Calculated properties

Formula	Symmetry	System	Functional	Remark	Result
amorphous SiO2 capped with amorphous Al2O3	-	O vacancy with added 2 F (charge 0; 1.8 Å into the amorphous Al2O3 from the interface; nearest its centre are F at 1.1 Å, F at 1.6 Å and Al at 2.0 Å) in a stack	PBEsol on HSE06 geometries	atoms' shifts narrowly missed their lab check; one small model of the interface; includes a wider rearrangement of the stack	defect-induced Al 2p BE shift in the initial-state approximation (one atom, 2.0 Å from the defect center) 0.41 eV; defect-induced Al 2p BE shift in the initial-state approximation (one atom, 2.2 Å from the defect center) 0.65 eV; defect-induced O 1s core-level binding energy shift (initial-state approximation, single atom at 2.5 Å from the defect centre, lower-valued of 2 groups there) 0.18 eV; initial-state contribution to the defect-induced O 1s binding-energy shift ΔEB, averaged over 2 atoms 2.5 Å from the defect center (algebraically higher of 2 distinct shifts at that distance) 0.36 eV; defect-induced Al 2p BE shift in the initial-state approximation (one atom, 2.6 Å from the defect center) -0.08 eV; defect-induced O 1s BE shift in the initial-state approximation (one atom, 2.9 Å from the defect center) 0.43 eV
amorphous gallium zinc oxide with an atomic Ga:Zn ratio of 1:5	-	O atom (bonded to 1 Ga and 3 Zn; 2.89 Å from the defect) at interstitial H (charge -1; as H on metal; nearest metals Zn at 1.7 Å, Zn at 2.0 Å, Zn at 2.4 Å, Zn at 2.5 Å and Zn at 2.9 Å)	r2SCAN	not checked against measurements; a learned potential made the glass; usually not the lowest form at this charge; without the cell's charged background, about 0.2 eV higher per unit of positive charge; with the core hole its sign may differ	initial-state O 1s core-level binding energy shift relative to the O average in the defect-free film 0.03 eV; initial-state O 1s core-level binding energy shift relative to the same atom in the defect-free structure -0.29 eV
gaseous La(iPr-fmd)	-	name: (N,N'-diisopropylformamidinato)lanthanum	r2SCAN-D4//ωB97X-D3(BJ)	not checked against measurements; a ground state's spin is unsure; this method's vertical and adiabatic electronic energies are in an impossible order, so at least one is poor	EA_adiab 0.71 eV
amorphous gallium zinc oxide with an atomic Ga:Zn ratio of 1:1	-	O atom (bonded to 1 Ga and 2 Zn; 3.44 Å from the defect) at an O vacancy (charge +2; the missing O was bonded to 2 Ga and 1 Zn; nearest metals Zn at 2.5 Å, Ga at 2.9 Å, Ga at 2.9 Å, Zn at 2.9 Å and Ga at 3.1 Å)	r2SCAN	not checked against measurements; a learned potential made the glass; includes a lasting rearrangement of the glass; without the cell's charged background, about 0.2 eV higher per unit of positive charge; with the core hole its sign may differ	initial-state O 1s core-level binding energy shift relative to the O average in the defect-free film -0.69 eV; initial-state O 1s core-level binding energy shift relative to the same atom in the defect-free structure 0.05 eV
platinum dialuminide	Fm-3m, #225	aluminum vacancy diffusion, self-diffusion, chemical potentials bounded by the elemental phases or spontaneous vacancy formation, competing compounds not considered	PBEsol on r2SCAN geometries	the same calculation in r2SCAN missed its lab check; diffusion in real samples may be far faster	Ea for diffusion, equilibrium cv, Pt-rich 2.16 eV; Ea for diffusion, equilibrium cv, Al-rich 3.46 eV
anatase TiO2 co-doped with 1 Sc and 1 Sb on Ti sites per 16 formula units	-	most favorable arrangement found, cell and ions relaxed, space group Pm, axes referred to ideal anatase, a ≤ b	PBEsol	not checked against measurements; includes local shifts around the defects	average polar displacement of Ti along a 0.000 angstrom; b component of the average Ti polar displacement 0.004 angstrom; avg. Ti polar shift ∥ c 0.004 angstrom
(010)-oriented freestanding β-Ga2O3 (C2/m) film 9 cation layers thick	-	indices in the a, b, c = 12.2, 3.0, 5.8 Å setting, adsorbate-free	one-shot HSE06 on r2SCAN+rVV10 orbitals and geometries	not checked against measurements; the k-mesh can miss a band edge	mean electron affinity χ of the two faces, referenced to the bulk conduction band minimum 5.14 eV
a-HfO2 (6.7 OH/nm²)	-	C atom (in C6H16HfN2; bonded to 3 H and N; one of 2 alike) of the adsorbed product of the step O-H* + O-Hf(NEtMe)3* → (O)2Hf(NEtMe)2* + HNEtMe (earlier: Hf(NEtMe)4 binds at O-H and loses NEtMe as HNEtMe), areal coverage of 0.84 per square nanometer	HSE06 ΔSCF on r2SCAN+rVV10 geometries	its lab check passed, but had no case like this; one small patch, and a learned potential made the glass; the product may have lower forms	C 1s binding energy (referenced to the vacuum level of the adsorbate-free surface, calibrated to one measured line) 289.88 eV
zinc-blende gallium monoarsenide	F-43m, #216	hydrogen in an interstitial position complexed with magnesium at the gallium position, charge -1, spin 1/2, about Cs symmetry, nucleus: Ga with 4 As at 2.44 to 2.46 Å, 7.95 Å from the atom with the most spin	PBEsol on HSE06 geometries	this charge is never the stable one; not fully relaxed	Voronoi atomic spin population ρ 0.030 electrons
first transition state in the aqueous cleavage of the Si-O bond of Si(OH)F2-OSi(OH)3 (a cluster model of SiO2) by F⁻ with NH4⁺	-	3 further explicit waters, etchant at 1 mol/L, its parts already together, associative path; at this point: Si-F forms	ωB97M-V/SMD//B3LYP-D4	-	Si-O Wiberg bond order (bond to the leaving group) 0.73; intrinsic atomic orbital (IAO) charge on the Si center 2.03 e; partial charge on the leaving oxygen from intrinsic atomic orbital analysis -1.02 e; Wiberg bond order (WBO) of the forming silicon–fluorine bond 0.17
Ru(0001)-(2×2) with 0.25 ML of O in hcp sites	-	F atom (in C4F5; bonded to C; F-C 1.31 Å) of reacted hexafluorobutadiene (split into F (on Ru) and C4F5 (on O and Ru)), areal coverage of 0.99 per square nanometer	r2SCAN ΔSCF on r2SCAN+rVV10 geometries	not checked against measurements; other products may be lower	EB(F 1s) plus adsorbate-free surface work function, minus EB of F bonded to C in gaseous C4F6 (F–C 1.31 Å) -2.87 eV; initial-state part of the F 1s shift (relative to F bonded to C in gaseous C4F6, F-C 1.31 Å, after adding the adsorbate-free surface's work function) -0.38 eV; final-state (screening) part of the F 1s shift (relative to F bonded to C in gaseous C4F6, F-C 1.31 Å, after adding the adsorbate-free surface's work function) -2.49 eV
ZnSe (F-43m) with Li replacing 1.56% of the Zn atoms (3.4×10²⁰ cm⁻³)	-	periodic charge-neutral doping, pristine r2SCAN lattice constants, SOC not included	LAK on r2SCAN geometries	not checked against measurements	depth of EF below the valence-band edge for rigid undoped-host bands with the same hole count 0.089 eV; DOS at the Fermi level in the rigid-band approximation (undoped host, same hole density) 5.8e+21 per eV per cm³